hybrid DFT (HSE06) run on ZrNbFe2As2 [Pmn2_1, #31] (remark: doubtful: it includes the strain energy of another functional's geometry) finished: enthalpy of formation = -0.29 eV atom⁻¹
DFT (PBEsol) run on UCrO4 [P2_1/c, #14], (001) surface, d_slab = 8.0 Å finished: magnetic moment per atom = 0.67 Bohr magnetons per atom
DFT (PBEsol) run on Ti3Rh2Pt2 [C2/m, #12], (001) surface, d_slab = 6.3 Å finished: near-Fermi-level density of states (DOS, window half-width ≈ 0.2 eV) = 0.804 states/eV per atom
r2SCAN+rVV10 run on La3FeAu [C2/m, #12], (010) surface, d_slab = 7.7 Å (remark: doubtful: it includes the strain energy of another functional's geometry) finished: γ_surf = 1.02 J m⁻²
MACE-MPA-0 (machine-learned potential) run on LaNi2SbC [Cmcm, #63] finished: atomic volume = 17.1 Å^3/atom
DFT (PBEsol) run on FeRhNi2 [I4/mmm, #139], neutral Ni_Fe center, relative to the pure elements, supercell of 36 atoms finished: ΔEf = 0.28 eV
DFT (r2SCAN) run on In7GaP2As6 [Pmm2, #25], neutral V_As center (site 3 of 4), 32-site supercell (remark: doubtful: the moment doesn't fit the electron count, so bands are partly filled on this k-mesh) finished: total magnetic moment per cell = 0.530 μB, maximum spin magnetic moment on a single atom = 0.061 μB
r2SCAN+rVV10 run on Sc2NiIn2Sn4 [Cmmm, #65], (110) surface, d_slab = 12.4 Å finished: work function φ = 4.15 eV
DFT (PBEsol) run on Sr4In2Ga [R-3m], (10-11) surface, 14.3 Å film finished: near-Fermi-level density of states (DOS, window half-width ≈ 0.2 eV) = 0.978 states/eV per atom
DFT (r2SCAN) run on barium nickelate (BaNiO3) [P6_3mc, #186], (11-20) surface, d_slab = 11.2 Å (remark: doubtful) finished: γ_surf = 1.01 J m⁻²
PET-OMat-S (machine-learned potential) run on Sr2AuIn6 [P-3, #147], neutral V_In center, relative to the pure elements, supercell of 27 atoms finished: ΔEf = 0.88 eV
DFT (r2SCAN) run on Nb2CN [Imm2, #44], (100) surface, d_slab = 8.9 Å finished: near-Fermi-level density of states (DOS, window half-width ≈ 0.2 eV) = 0.542 states/eV per atom
M06-SX run on Na2FeBr4 [Cmmm, #65], Cl_Br center (5-fold site), x_Cl = 6.25% finished: total magnetic moment per cell = 16 μB, maximum spin magnetic moment on a single atom = 3.699 μB
PBEsol+DMFT run on Heusler-type trimanganese silicide, Ni_Si center, 1 out of 8 finished: largest paramagnetic-state d-shell local moment at long times = 2.749 μB, largest equal-time local magnetic moment of any d shell = 3.095 μB
DFT (PBEsol) run on Sc2GaAlN4 [Pm], neutral Al interstitial, 32-atom cell, from the pure elements finished: ΔEf = 3.47 eV
DFT (r2SCAN) run on MgZnMo2N4 [P-3m1, #164], neutral V_Mo center, 32-site supercell (remark: doubtful: the moment doesn't fit the electron count, so bands are partly filled on this k-mesh) finished: total magnetic moment per cell = 0.618 μB, maximum spin magnetic moment on a single atom = 0.115 μB
mBEEF run on Ga7P3Sb4 [Cm, #8] finished: calculated HOMO-LUMO gap = 0.000 eV
optB86b-vdW run on Y2GeAs, (010) slab, roughly 11 angstroms thick, using the ordered phase's crystallographic axes, outermost yttrium atoms replaced by scandium finished: work function φ = 4.55 eV
DFT (PBEsol) run on Cu3SbTe4 [I-42m, #121] finished: near-Fermi-level density of states (DOS, window half-width ≈ 0.4 eV) = 0.402 states/eV per atom
hybrid DFT (HSE06) run on IrPtSi [F-43m] finished: near-Fermi-level density of states (DOS, window half-width ≈ 0.4 eV) = 0.257 states/eV per atom
DFT (PBEsol) run on TlNiGaF6 [P312], (11-20) surface, 5.2 Å film finished: ionization potential = 5.55 eV
DFT (PBEsol) run on LaY2In3Se6 [C2/m, #12] finished: arithmetic mean of the Voigt and Reuss shear moduli = 22.92 GPa, Young's modulus (Voigt–Reuss–Hill average) = 57.93 GPa, E_mix (ref. YInSe2 and LaInSe2, both R-3m) = 3.605 meV per atom, Hill-averaged Poisson ratio = 0.264, polycrystalline longitudinal sound velocity = 3.579 km/s, polycrystalline transverse sound velocity = 2.028 km/s
SOGGA run on Ba2Mg6In [C2/m, #12], Sr_Ba center, 1 out of 8 finished: near-Fermi-level density of states (DOS, window half-width ≈ 0.4 eV) = 0.634 states/eV per atom
PBEsol+DMFT run on Ti2ZnAl2Ga [P2/m, #10] finished: calculated VBM–CBM gap = 0.00 eV